Formula	Space group	Theory	Remark	Energy of mixing ΔE_mix (reference states: BaN3Cl and BaN3Br, both in space group P21/m) [meV atom⁻¹]
monoclinic Ba2N6BrCl	Pm	LDA	doubtful: it includes the strain energy of another functional's geometry	4.309